First-principles data

At the harmonic transition-state theory on RPBE//rev-vdW-DF2 level, the reaction Zn(C2H5)2* → Zn(C2H5)* + C2H5* on Ir(111) precovered with 1.9 hfac per nm² (1.61 nm² cell, hfac: hexafluoroacetylacetonate) (remark: may be too fast, as any rise to the separated fragments isn't counted; further bonds break past the saddle; the reactant is unbound in this method, so this means little) shows a log10(kf/s⁻¹) at 200 °C of 12.2, a log10(kf/s⁻¹) at 300 °C of 12.2 and a log10(kf/s⁻¹) at 400 °C of 12.2.